amorphous In-Zn oxide (In:Zn = 2:1), O atom (bonded to 4 In; 3.65 Å from the defect) at interstitial H (charge +1; as a hydroxyl; nearest metals Zn at 2.4 Å, In at 2.6 Å, Zn at 2.8 Å, In at 2.9 Å and In at 2.9 Å)
functional: LAK on r2SCAN geometries
remark: such values missed their lab check; a learned potential made the glass
¹⁷O C_Q: -2.68 MHz

gallium zinc oxide (amorphous, 1 Ga per 2 Zn), O atom (bonded to 2 Ga and 1 Zn; 2.76 Å from the defect) at an O vacancy (charge +2; the missing O was bonded to 1 Ga and 3 Zn; nearest metals Ga at 1.8 Å, Zn at 2.2 Å, Zn at 2.3 Å, Zn at 2.3 Å and Zn at 3.1 Å)
functional: DFT-r2SCAN
remark: such values missed their lab check; a learned potential made the glass
¹⁷O C_Q: 4.92 MHz
electric field gradient asymmetry parameter: 0.71

amorphous phase of In-Ga-Zn-O with 2:3:1 cation stoichiometry, O atom (bonded to 3 In and 1 Ga at 1.91 to 2.39 Å), sample 5, generated by quenching, no defect introduced
functional: r2SCAN with semicore states
remark: such values missed their lab check; a learned potential made the glass; the sign means little, as η is near 1
¹⁷O C_Q: 3.96 MHz

indium gallium oxide (amorphous, 1 In per 5 Ga), O atom (bonded to 3 Ga at 1.88 to 2.07 Å), sample 3, generated by quenching, no defect introduced
functional: LAK on r2SCAN geometries
remark: such values missed their lab check; a learned potential made the glass
¹⁷O C_Q: 5.01 MHz

gallium zinc oxide (amorphous, 2 Ga per 1 Zn), O atom (bonded to 1 Ga and 3 Zn; 3.07 Å from the defect) at an O vacancy holding two H (charge +2; as one H on metal and a hydroxyl; the missing O was bonded to 2 Ga and 2 Zn; nearest metals Ga at 1.7 Å, Ga at 2.3 Å, Zn at 2.4 Å, Zn at 2.5 Å and Ga at 3.5 Å)
functional: LAK on r2SCAN geometries
remark: such values missed their lab check; a learned potential made the glass
¹⁷O C_Q: -1.81 MHz

indium gallium oxide (amorphous, 3 In per 1 Ga), O atom (bonded to 3 In and 1 Ga; 3.84 Å from the defect) at interstitial H (charge -1; as H on metal; nearest metals Ga at 1.7 Å, In at 2.3 Å, Ga at 2.9 Å, Ga at 3.2 Å and In at 3.3 Å)
functional: LAK on r2SCAN geometries
remark: such values missed their lab check; a learned potential made the glass; usually not the lowest form at this charge
¹⁷O C_Q: -1.54 MHz

am-Ga₂O₃, O atom (bonded to 3 Ga; 2.81 Å from the defect) at an O vacancy with one H 3.0 Å away (charge -1; as H on metal; the missing O was bonded to 3 Ga; the metals nearest to the vacant site are Ga at 1.0 Å, Ga at 1.8 Å, Ga at 2.5 Å, Ga at 3.0 Å and Ga at 3.2 Å)
functional: LAK on r2SCAN geometries
remark: such values missed their lab check; a learned potential made the glass; metals trap two of the electrons; includes a lasting rearrangement of the glass
¹⁷O C_Q: 6.69 MHz

amorphous phase of In-Ga-Zn-O with 2:1:3 cation stoichiometry, O atom (bonded to 1 In and 2 Ga at 1.83 to 2.20 Å), sample 3, generated by quenching, no defect introduced
functional: LAK on r2SCAN geometries
remark: such values missed their lab check; a learned potential made the glass
¹⁷O C_Q: 3.53 MHz

gallium zinc oxide (amorphous, 1 Ga per 5 Zn), O atom (bonded to 4 Zn at 1.94 to 2.16 Å), sample 3, generated by quenching, no defect introduced
functional: r2SCAN with semicore states
remark: such values missed their lab check; a learned potential made the glass
¹⁷O C_Q: 2.04 MHz

amorphous phase of In-Ga-Zn-O with 1:4:1 cation stoichiometry, O atom (bonded to 1 In, 1 Ga and 1 Zn; 2.42 Å from the defect) at interstitial H (charge +1; as a hydroxyl; nearest metals Ga at 2.3 Å, In at 2.8 Å, Ga at 3.0 Å, Zn at 3.1 Å and Ga at 3.2 Å)
functional: DFT-r2SCAN
remark: such values missed their lab check; a learned potential made the glass; includes a lasting rearrangement of the glass
¹⁷O C_Q: 3.42 MHz
electric field gradient asymmetry parameter: 0.29

indium gallium oxide (amorphous, 1 In per 2 Ga), O atom (bonded to 1 In and 2 Ga; 3.09 Å from the defect) at interstitial H (charge -1; as H on metal; nearest metals Ga at 1.5 Å, Ga at 2.8 Å, Ga at 3.0 Å, Ga at 3.3 Å and In at 3.4 Å)
functional: LAK on r2SCAN geometries
remark: such values missed their lab check; a learned potential made the glass; usually not the lowest form at this charge
¹⁷O C_Q: 4.49 MHz

indium gallium oxide (amorphous, 2 In per 1 Ga), O atom (bonded to 2 In and 2 Ga at 1.94 to 2.36 Å), sample 4, generated by quenching, no defect introduced
functional: r2SCAN with semicore states
remark: such values missed their lab check; a learned potential made the glass; the sign means little, as η is near 1
¹⁷O C_Q: 2.67 MHz